Simulation summary

Q: What does DFT-HSE06 give for a defect pair of the P vacancy and substitutional Mg on the In site in zinc-blende indium phosphide (charge +1, spin 1/2, about C3v symmetry, nucleus: In with 4 P at 2.55 to 2.59 Å, 4.02 Å from the atom with the most spin, mean of 6 alike) (remark: this charge is never the stable one; the isotropic part lacks core polarization)?
A: The ¹¹⁵In hyperfine A-tensor eigenvalue with the smallest absolute value is 39.5 MHz, the intermediate-magnitude principal value of the ¹¹⁵In hyperfine tensor is 40.2 MHz and the largest-magnitude principal value of the ¹¹⁵In hyperfine tensor is 47.3 MHz.